Simulation summary

| formula | system | theory | remark | energy of the initial state relative to the neutral passivated site alone and a hole at the valence edge of 4H-SiC [eV] | energy of the transition state relative to the neutral passivated site alone and a hole at the valence edge of 4H-SiC [eV] |
|---|---|---|---|---|---|
| Si3≡C• dangling bond near the SiO2/4H-SiC polar-face interfaces, model 3 | 0.7 Å into the 4H-SiC from interface 2, the C face, (000-1), of 4H-SiC against SiO2, total charge +1, reaction: C-H → bare C + H in a nearby bond | HSE06 | one path at one site in one model; the bonds that change differ from those named; this method missed its lab check | 0.06 | 3.23 |